Calculated properties

Calculations on the (100) surface of TaWO$_{4}$ (Pmn2$_{1}$, no. 31) (5.5 Å film) with r2SCAN meta-GGA yield a ⟨d$_{NN}$⟩ of 1.886 Å, a slab thickness between the outermost nuclei of 4.829 Å and a shortest interatomic contact of 1.826 Å.